Calculations on ordered HfTa0.5Nb0.5Mn2 in P4/mmm, #123 (superlattice with a 1 + 1 repeat) with SCAN (remark: doubtful: it includes the strain energy of another functional's geometry) yield a formation energy per atom of -0.12 eV/atom.
With TM, we obtain for Rb2HfF4Br2 in C2/m (remark: doubtful: it includes the strain energy of another functional's geometry) a formation energy per atom of -2.95 eV/atom.
Calculations on HgAsP in Pmma, #51 (superlattice with a 1 + 1 repeat) with PET-MAD-S 1.6 (machine-learned potential) (remark: doubtful: it relaxed to a cell whose proportions differ from the given one's by over 8%) yield a formation energy per atom of 0.04 eV/atom.
Calculations on Y2CuAgO4 in P-6m2, #187 (superlattice with a 1 + 1 repeat) with RPA@r²SCAN yield a formation energy per atom of -2.58 eV/atom.
Calculations on HfNbCSe in P-6m2, #187 with r²SCAN+rVV10 (remark: doubtful: it includes the strain energy of another functional's geometry) yield a formation energy per atom of -1.10 eV/atom.
With DFT (PBEsol), we obtain for Pd4NiCu3 in P4/mmm, #123 a formation energy per atom of -0.06 eV/atom.
Calculations on OsAl2 in Pnma, #62 with PET-MAD-S 1.6 (machine-learned potential) yield a formation energy per atom of -0.54 eV/atom.
With DFT (r2SCAN), we obtain for HfZrAl in C2/m, #12 (superlattice with a 2 + 2 repeat) a formation energy per atom of -0.29 eV/atom.
With DFT (r2SCAN), we obtain for MoAs in I41md a formation energy per atom of -0.24 eV/atom.
Calculations on Ca2PtRhSi2 in P2_1/m, #11 (superlattice with a 2 + 2 repeat) with DFT (r2SCAN) yield a formation energy per atom of -0.86 eV/atom.
With optB88-vdW, we obtain for YLu in P-6m2, #187 (superlattice with a 3 + 3 repeat) (remark: doubtful: it includes the strain energy of another functional's geometry) a formation energy per atom of 0.01 eV/atom.
Calculations on ordered RuSi0.5Ge0.5 in Fm-3m, #225 (superlattice with a 1 + 1 repeat) with DFT (r2SCAN) yield a formation energy per atom of -0.41 eV/atom.
Calculations on Ta8MnFeP2 in P4/m (2 + 2 superlattice) with MS0 (remark: doubtful: it includes the strain energy of another functional's geometry) yield a formation energy per atom of -0.31 eV/atom.
With rMS-RPBEl, we obtain for ordered Ba0.5Ca0.5CuAs0.5Sb0.5 in Pmma, #51 (superlattice with a 1 + 1 repeat) (remark: doubtful: it includes the strain energy of another functional's geometry) a formation energy per atom of -0.70 eV/atom.
Calculations on CsKCeI5Br in Cm, #8 (superlattice with a 1 + 1 repeat) with DFT (r2SCAN) yield a formation energy per atom of -1.75 eV/atom.
With WC, we obtain for ordered MgSn0.5Si0.5N2 in Pm, #6 (superlattice with a 2 + 2 repeat) (remark: doubtful: it includes the strain energy of another functional's geometry) a formation energy per atom of -0.83 eV/atom.
With MS-B86bl, we obtain for TaCoMo in Imma, #74 (superlattice with a 1 + 1 repeat) (remark: doubtful: it includes the strain energy of another functional's geometry) a formation energy per atom of -0.02 eV/atom.
With hybrid DFT (HSE06), we obtain for Al2TeSSe in Cc, #9 a formation energy per atom of -0.90 eV/atom.
With hybrid DFT (HSE06), we obtain for ordered NbSe0.5S0.5 in Pmm2, #25 (superlattice with a 1 + 1 repeat) (remark: doubtful: it includes the strain energy of another functional's geometry) a formation energy per atom of -0.89 eV/atom.
Calculations on Hf4Co2NiPt in Pm, #6 (superlattice with a 1 + 1 repeat) with DFT (PBEsol) yield a formation energy per atom of -0.62 eV/atom.
With r²SCAN+rVV10, we obtain for MnNiSeS in Pmm2, #25 (superlattice with a 3 + 3 repeat) a formation energy per atom of -0.38 eV/atom.
Calculations on CaCdSi2O6 in P4/mmm (1 + 1 superlattice) with DFT (r2SCAN) yield a formation energy per atom of -2.56 eV/atom.
With DFT (LDA), we obtain for K2BiSbS2Te2 in Pm (1 + 1 superlattice) (remark: doubtful: it includes the strain energy of another functional's geometry) a formation energy per atom of -0.69 eV/atom.
With DFT (r2SCAN), we obtain for SrNiCu2 in R3m a formation energy per atom of -0.04 eV/atom.